DFT results

1. zinc-blende ZnSe (space group F-43m), P on Se's site, charge -1: PBEsol phosphorus–zinc distance for the 4 closest zinc neighbors 2.28 angstrom, P–Zn bond-stretching stiffness for each of the 4 Zn atoms closest to P 7.1 eV/Å²